Simulation summary

Ti3MoGe2 (P-3m1) by DFT-r2SCAN -> density 6.939 g/cm³, mean distance to the nearest neighbour 2.616 Å, lattice constant a 4.475 Å, lattice constant c 5.310 Å, mean distance from the Ge site to its 14 nearest neighbours 2.943 Å
Sc2CoAg (No. 123) by DFT-r2SCAN -> density 5.992 g/cm³, mean distance to the nearest neighbour 2.795 Å, lattice constant a 3.222 Å, lattice constant c 6.854 Å, mean distance from the Co site to its 8 nearest neighbours 2.735 Å
ZrTi2SSe5 (P3m1) by r2SCAN+rVV10 -> density 4.966 g/cm³, mean distance to the nearest neighbour 2.571 Å, lattice constant a 3.612 Å, lattice constant c 18.16 Å, mean distance from the Ti site to its 6 nearest neighbours 2.566 Å
TiTaZrAl5 (P4/mmm) by DFT-r2SCAN -> density 5.642 g/cm³, mean distance to the nearest neighbour 2.823 Å, lattice constant a 3.992 Å, lattice constant c 8.402 Å, mean distance from the Zr site to its 12 nearest neighbours 2.893 Å
HfV2S6 (No. 162) by r2SCAN+D3(BJ) -> density 4.584 g/cm³, mean distance to the nearest neighbour 2.398 Å, lattice constant a 5.866 Å, lattice constant c 5.747 Å, mean distance from the V site to its 6 nearest neighbours 2.386 Å
NbTe2 (No. 160) by r2SCAN+rVV10 -> density 7.109 g/cm³, mean distance to the nearest neighbour 2.799 Å, lattice constant a 3.690 Å, lattice constant c 20.69 Å, mean distance from the Nb site to its 6 nearest neighbours 2.800 Å [expt.: NbTe2 (monoclinic, distorted octahedral, C2/m): density 7.37 g/cm³]
BaCaCuGe (No. 160) by DFT-r2SCAN -> density 3.957 g/cm³, mean distance to the nearest neighbour 2.838 Å, lattice constant a 4.312 Å, lattice constant c 24.52 Å, mean distance from the Ge site to its 3 nearest neighbours 2.490 Å
ZrTi2AlB (P4/mmm) by DFT-r2SCAN -> density 4.429 g/cm³, mean distance to the nearest neighbour 2.354 Å, lattice constant a 4.302 Å, lattice constant c 4.553 Å, mean distance from the Zr site to its 2 nearest neighbours 2.277 Å
VWGe2Si2 (No. 12) by DFT-r2SCAN -> density 8.726 g/cm³, mean distance to the nearest neighbour 2.597 Å, lattice constant a 8.614 Å, lattice constant b 3.228 Å, lattice constant c 6.447 Å, β of the conventional cell 112.2 °
NaIrS2 (P63/mmc) by DFT-r2SCAN -> density 6.405 g/cm³, mean distance to the nearest neighbour 2.527 Å, lattice constant a 3.642 Å, lattice constant c 12.61 Å, mean distance from the Na site to its 6 nearest neighbours 2.892 Å
LaTaN2Te (No. 99) by DFT-r2SCAN -> density 7.587 g/cm³, mean distance to the nearest neighbour 2.268 Å, lattice constant a 4.007 Å, lattice constant c 6.483 Å, mean distance from the Te site to its first shell of neighbours 2.687 Å
Ti2Si (No. 194) by DFT-r2SCAN -> density 4.581 g/cm³, mean distance to the nearest neighbour 2.586 Å, lattice constant a 4.421 Å, lattice constant c 5.304 Å, shortest distance from Ti to another atom 2.552 Å
La2InSbTe6 (No. 8) by r2SCAN+D3(BJ) -> density 5.755 g/cm³, mean distance to the nearest neighbour 2.991 Å, lattice constant a 21.47 Å, lattice constant b 4.410 Å, lattice constant c 7.867 Å, β of the conventional cell 97.48 °
MgAu4Sn (No. 216) by DFT-r2SCAN -> density 12.98 g/cm³, mean distance to the nearest neighbour 2.915 Å, lattice constant a 7.809 Å, mean distance from the Au site to its 6 nearest neighbours 2.761 Å
TiVWSi6 (Fmm2) by DFT-r2SCAN -> density 6.243 g/cm³, mean distance to the nearest neighbour 2.574 Å, lattice constant a 4.507 Å, lattice constant b 7.893 Å, lattice constant c 13.49 Å, mean distance from the Ti site to its 10 nearest neighbours 2.621 Å
FeSi (No. 221), +1% (001) biaxial strain by DFT-r2SCAN -> density 6.777 g/cm³, mean distance to the nearest neighbour 2.373 Å, shortest distance from Si to its first shell of neighbours 2.373 Å, longest distance from Si to its first shell of neighbours 2.373 Å, strain normal to the (001) plane -0.533 % [expt.: unstrained FeSi (FeSi type, P213): density 6.171 g/cm³ (X-ray)]